{"formula": "ZnMgTe₂", "sg": "P4̄m2", "xc": "DFT-HSE06", "formation energy per atom [eV atom⁻¹]": -0.82}
{"formula": "TaAlSrBaO₆", "sg": "F4̄3m", "case": "(210) facet", "xc": "DFT-r2SCAN", "surface energy γ [J m-2]": 1.45}
{"formula": "aluminium phosphate", "sg": "P2₁", "case": "(101̄) facet", "xc": "DFT-r2SCAN", "VBM depth below vacuum [eV]": 8.23}
{"formula": "HfNi₂BaO₆", "sg": "Pmm2", "xc": "r²SCAN+U", "cell volume per atom [Å^3/atom]": 12.0}
{"formula": "Ir₂Sc₂FeNa₃O₉", "sg": "P6₃/mmc", "xc": "DFT-r2SCAN", "shear modulus of elasticity [GPa]": 75, "E [GPa]": 190}
{"formula": "MgMn2N2", "sg": "C2/m", "case": "(11-2) surface", "xc": "DFT-r2SCAN", "surface energy γ [J m-2]": 1.24}
{"formula": "V₃LaO₆", "sg": "C2/m", "xc": "r²SCAN+U", "largest site-resolved magnetic moment [μ_B]": 1.55, "saturation magnetization [T]": 0.20, "energy of the lowest non-ferromagnetic order relative to the ferromagnetic state [meV per magnetic atom]": -113}
{"formula": "MoV₂Sr₃Ge₃", "sg": "Pmm2", "xc": "DFT-r2SCAN", "density [g cm⁻³]": 5.15, "energy relative to competing phases [meV atom⁻¹]": 132, "cohesive energy of the solid [eV atom⁻¹]": 3.96, "DOS at EF [per eV per atom]": 0.33}